With r²SCAN, we obtain for TlI (thallium monoiodide) (Cmcm) an ion-clamped dielectric constant of 6.39. In the lab, it shows an electronic permittivity of 7.7 (square of refractive index, labelled sodium D line).
Calculations on Pb₂PoSe (R3̄m) with r²SCAN+rVV10 (remark: without LO-TO splitting) yield a highest Γ-point phonon frequency of 139 1/cm.
Calculations on ThBeGe (P6₃/mmc) with r²SCAN yield a V/N of 19.6 Å^3/atom.
Calculations on NbRuAs (P6₃mc) with r²SCAN yield a magnetic moment per atom of 0.00 Bohr magnetons per atom.